Simulation summary

| compound | symmetry | system | theory | remark | electron work function [eV] | experiment |
|---|---|---|---|---|---|---|
| GaIrFeTi | F-43m | (110) facet, 10.5 Å film | vdW-DF2 | - | 4.92 | - |
| As4S3Te3 | - | Bi substituting for Te (6-fold site) in a sheet, 1 in 6 | r2SCAN+D3(BJ) | doubtful | 5.44 | - |
| NiFeTe | - | Mn substitutional on Fe in a sheet, 1 in 8 | LDA | - | 4.11 | - |
| In₃Hf₂Mg | P4/mmm | (110) facet, 6.6 Å film | r²SCAN | - | 4.06 | - |
| gray arsenic | R-3m | two-dimensional (2D) nanosheet, 3 layers | HSE06+D3(BJ) | doubtful | 4.19 | As (R-3m): work function 3.75 eV (photoelectric) |
| ZrRh3Ge2 | P63/mmc | (10-10) surface, 11.0 Å film | r2SCAN+SOC | - | 4.61 | - |
| ZnMgSr₂ | - | (110)-cut slab, about 14 Å thick (on the ordered crystal's own axes) | vdW-DF3-opt1 | - | 2.92 | - |
| Mg3Y3CuGe2 | P-62m | (10-10) surface, 6.2 Å film | PBEsol | - | 3.14 | - |
| Ta3Te2 | I4/mmm | sheet, 2 layers | rVV10 | - | 3.83 | - |
| Al₂Ta₄CN | P-3m1 | (11-20) facet, 6.0 Å film | r²SCAN | - | 3.78 | - |
| Zr2Zn3 | Cmcm | (001) surface, 6.3 Å film | r2SCAN+SOC | - | 4.14 | - |
| Ti₂Si | P6₃/mmc | (11-20) facet, 8.8 Å film | LDA | doubtful | 4.49 | - |
| AuPd₂Fe | P4/mmm | (110) facet, 7.8 Å film | HSE12s | - | 4.75 | - |
| GaAg₂SrGe | I4mm | (100) facet, 9.0 Å film | OFR2 | - | 3.50 | - |
| RuPt4Pd3 | I4/mmm | (100) surface, 7.7 Å film | r²SCAN | - | 5.30 | - |
| Ca2MnI6 | - | Cu substituting for Mn in a sheet, 1 in 4 | r2SCAN+rVV10 | - | 6.15 | - |